Calculations on the intermediate in the aqueous cleavage of the Zn-O bond of Zn(OH)(H2O)2-OZn(OH)(H2O)2 (a cluster model of an oxide of In, Ga, Zn or Sn, such as IGZO or ITO) by HF with H3O⁺ (3 further explicit waters, etchant at 1 mol/L, its parts already together, a path on which the metal first binds the new group; at this point: with the bond whole and a new group other than water on the metal) with ωB97M-V/SMD//B3LYP-D4 yield a Wiberg index of the scissile Zn–O bond to the leaving group of 0.16, an IAO partial charge of the central Zn of 1.56 e, an IAO partial charge of the leaving oxygen atom of -1.10 e and a Zn-F Wiberg bond order (new bond) of 0.17.